Computed values

Compound & Space group & System & Functional & Result \\
\hline
Nb$_{2}$O$_{8}$RbTa & Cmcm & - & r²SCAN+rVV10 & D$_{calc}$ 5.20 g/cm^3; ΔE vs. competing phases 11 meV atom⁻¹; atomisation energy per atom 6.72 eV atom⁻¹ \\
Hf3Nb6C8 & P-31m & (11-22) surface & the study of adsorption in HSE06 (starting from r²SCAN's structures) & energy of hydrogen adsorption with the Heyd–Scuseria–Ernzerhof (HSE06) functional -0.65 eV; energy of nitrogen adsorption with the Heyd–Scuseria–Ernzerhof (HSE06) functional -1.66 eV; hydrogen adsorption energy minus nitrogen adsorption energy with the HSE06 hybrid functional 1.01 eV \\
monoclinic CaB$_{2}$O$_{4}$ & P2$_{1}$ & - & HSE06 & computed E$_{g}$ 8.33 eV \\
monoclinic Sr$_{2}$CoRuO$_{6}$ (strontium cobalt ruthenium oxide) & C2/m & neutral O monovacancy (V$_{\mathrm{O}}$) & r2SCAN & change in net magnetic moment per vacancy 1.97 μ_B \\
hexagonal Ca$_{5}$V$_{3}$O$_{13}$ (calcium vanadium oxide) & P-6 & - & r²SCAN+rVV10 & formation energy from the elements -3.07 eV atom⁻¹ \\
Tl2Ba3O6 & I4/mmm & - & r2SCAN & modulus of rigidity 28 GPa; Young's modulus 76 GPa \\
trigonal GaTiTeSe$_{2}$Cl (0001) & P-3m1 & - & r²SCAN+D4 & work function 6.66 eV \\
RbMnZnAs2 & P42/mmc & (001) surface & r2SCAN & E$_{surf}$ 0.32 J m⁻² \\
V3TcO6 & R3 & - & r²SCAN+U & D$_{calc}$ 5.59 g/cm^3; ΔE vs. competing phases 17 meV atom⁻¹ \\
Ni9SiTe2 & I4/mmm & (001) surface, no spin & r2SCAN & E$_{surf}$ 0.95 J m⁻² \\
hexagonal Th$_{7}$Co$_{4}$Si$_{9}$ (thorium cobalt silicide) & P-6 & - & r2SCAN & compression modulus 105 GPa \\
tetragonal KTa$_{10}$Nb$_{4}$S$_{4}$ (potassium tantalum niobium sulfide) & P4/mmm & - & r2SCAN & V/N 19.5 Å³/atom \\
trigonal LaSc$_{7}$Au$_{8}$Ge$_{8}$ (lanthanum scandium gold germanide) & P3m1 & - & r2SCAN & D$_{calc}$ 9.35 g/cm^3; ΔE vs. competing phases 32 meV atom⁻¹; atomisation energy per atom 4.55 eV atom⁻¹; Fermi-level density of states 0.12 per eV per atom \\
monoclinic Ca$_{5}$Ga$_{6}$O$_{14}$ (calcium gallium oxide) & Cc & - & HSE06 & computed E$_{g}$ 3.76 eV \\
Cs3K(TeO3)2 & P321 & - & r²SCAN, without spin-orbit coupling, averaged at 300 K, over all directions & direction-averaged hole mass 2.99 m_e \\
cubic MgSe (magnesium selenide) & Pa-3 & - & r2SCAN & net magnetization 0.00 μB/atom \\